[LDA] TiV4Mo [Cmmm, No. 65]: density of states within about 0.4 eV of the Fermi energy = 1.357 states/eV per atom
[r²SCAN] V3Mo(110) surface [Cmcm, No. 63], t_film = 9.8 Å: average nearest-neighbor distance ⟨d_NN⟩ = 2.446 Å, film thickness t from the outermost nuclear positions = 8.304 Å, smallest interatomic separation = 2.282 Å
[r²SCAN+rVV10] Sc3Cu2Ga9 [Immm, No. 71], neutral V_Cu center, relative to the pure elements, supercell of 42 atoms (remark: doubtful: it includes the strain energy of another functional's geometry): formation energy = 0.5 eV
[r²SCAN] Sc2TiRh5B2 [P4/mbm, No. 127], Ta_Sc center, 1/8 substitution: unit-cell edge length a = 9.236 Å, lattice parameter c = 3.134 Å, ⟨d⟩ from the doped site to its 17 NNs = 2.918 Å, relative change in volume per atom = -0.161 %
[PBEsol] RbLiSnF6 [P312, No. 149]: volume = 17 Å3/atom
[r²SCAN] YTaN2O(110) surface [Pmc21, No. 26], t_film = 6.3 Å: EA = 3.7 eV
[PBEsol] SrAgVTe3 [P21/m], (001) surface, 9.4 Å film: density of states within about 0.2 eV of the Fermi energy = 0.526 states/eV per atom, spin polarization near the Fermi level = 99.94 %, highest spin magnetic moment among all atomic sites = 2.061 Bohr magnetons
[optB88-vdW] SnGe11 [Pmm2, No. 25], neutral V_Ge center (site 2 of 7), in the germanium-rich limit, using a cell of 24 atoms (remark: doubtful: it includes the strain energy of another functional's geometry): formation energy = 0.9 eV
[HSE06] tI32-BaGe3: density of states within about 0.4 eV of the Fermi energy = 0.353 states/eV per atom
[r²SCAN] VCoAs [Pnma]: density of states within about 0.4 eV of the Fermi energy = 0.608 states/eV per atom, spin polarization near the Fermi level = 28.87 %, highest spin magnetic moment among all atomic sites = 1.207 Bohr magnetons
[AM05] ZrNb3C4 [R-3m, No. 166], neutral Zr_Nb center (site 1 of 2), relative to the pure elements, supercell of 32 atoms (remark: doubtful: it includes the strain energy of another functional's geometry): formation energy = -0.7 eV
[SevenNet-l3i5 (machine-learned potential)] Y8FeSb3Te4 [R-3m, No. 166]: volume = 30 Å3/atom
[PBEsol] Zr6S3Se8Cl, sheet, far pair (remark: doubtful): pairwise interaction energy ΔE_int (positive = repulsive) = 0.289 eV
[r²SCAN+SOC] VWRh4 [P2/m]: calculated bandgap energy = 0.0 eV
[HSE06] Hf2MoPd(110) surface [P4/mmm, No. 123], t_film = 4.7 Å: density of states within about 0.2 eV of the Fermi energy = 0.768 states/eV per atom
[PBEsol] Sr2PtZn [Amm2, No. 38]: density of states within about 0.2 eV of the Fermi energy = 0.561 states/eV per atom, mean carrier speed at the Fermi energy = 4.581 10⁵ m/s, G_H = 19.57 GPa, VRH-averaged elastic modulus E = 50.17 GPa, ν_VRH = 0.282, polycrystalline longitudinal sound velocity = 3.136 km/s
[r²SCAN] SrCu2Al3 [Cmcm]: unit-cell edge length a = 10.52 Å, b-axis lattice constant = 8.096 Å, lattice parameter c = 5.156 Å
[rev-vdW-DF2] TaO2I [Cmcm, No. 63], 2D sheet, 1L nanosheet: directional harmonic mean hole mass ⟨1/m_h*⟩⁻¹ = 0.626 m_e
[PBEsol] Ta5Ti3C8 [C2/m, No. 12], neutral V_C center (site 3 of 3), relative to the pure elements, supercell of 32 atoms: formation energy = 0.6 eV
[HSE12] Y2Zn2Al(100) surface [P4/mbm, No. 127], t_film = 10.4 Å: density of states within about 0.2 eV of the Fermi energy = 0.700 states/eV per atom
[SevenNet-0 (machine-learned potential)] ordered Ti4Al2.5Ga0.5 [Immm, No. 71]: B_0 = 113 GPa
[r²SCAN+D3(BJ)-ATM] NbW3Se7Te [P3m1], Ta substituting for W (site 1 of 3), 1 in 9: density of states within about 0.4 eV of the Fermi energy = 0.339 states/eV per atom
[SevenNet-l3i5 (machine-learned potential)] ordered ScGa0.5Al0.5As2 [Amm2, No. 38]: B_0 = 52 GPa
[HSE06] AlBNP [P3m1], (11-20) surface, 4.7 Å film: calculated E_g (direct) = 2.434 eV